First-principles data

Task: estimate the DD-PBE0 result for Cl_O in a-InGaZnO4 (cooling rate 270 K/ps) (O site originally coordinated by two Ga at 1.90 and 2.04 Å and two In at 2.12 and 2.30 Å) (remark: a learned potential made the glass; not checked against measurements; one site in one model; includes a lasting rearrangement of the glass).
Answer: reaction energy Er for occupying the vacant O site from ½Cl2 (charge state going from 0 to +1, electron chemical potential at the CBM, negative if downhill) -1.29 eV and reaction energy Er for occupying the vacant O site from ½Cl2 (charge state going from +2 to +1, electron chemical potential at the CBM, negative if downhill) -0.86 eV

Q: What does HSE give for a substitutional fluorine impurity (F_O) in amorphous In-Ga-Zn-O of composition In:Ga:Zn = 1:1:2 (mean over 3 sites with 1 In + 1 Ga + 2 Zn around the replaced O) (remark: a learned potential made the glass; not checked against measurements)?
A: The reaction energy Er for occupying the vacant O site from ½F2 (charge state going from 0 to +1, electron chemical potential at the CBM, negative if downhill) is -3.97 eV and the reaction energy Er for occupying the vacant O site from ½F2 (charge state going from +2 to +1, electron chemical potential at the CBM, negative if downhill) is -4.42 eV.

Q: What does DD-PBE0 give for F_O in amorphous Ga-Zn oxide (Ga:Zn = 2:1) (O site, first coordination shell in the undefected structure: 2 Ga (1.83, 1.94 Å) + 1 Zn (2.09 Å)) (remark: a learned potential made the glass; not checked against measurements; one site in one model)?
A: The reaction energy Er for occupying the vacant O site from ½F2 (charge state going from 0 to +1, electron chemical potential at the CBM, negative if downhill) is -3.56 eV and the reaction energy Er for occupying the vacant O site from ½F2 (charge state going from +2 to +1, electron chemical potential at the CBM, negative if downhill) is -6.05 eV.

Q: What does HISS give for F_O in amorphous Ga-Zn oxide (Ga:Zn = 1:5) (O site with d(O–Ga) = 1.82 Å and d(O–Zn) = 1.96, 2.02, 2.38 Å in the defect-free cell) (remark: a learned potential made the glass; not checked against measurements; one site in one model)?
A: The reaction energy Er for occupying the vacant O site from ½F2 (charge state going from 0 to +1, electron chemical potential at the CBM, negative if downhill) is -3.78 eV and the reaction energy Er for occupying the vacant O site from ½F2 (charge state going from +2 to +1, electron chemical potential at the CBM, negative if downhill) is -6.01 eV.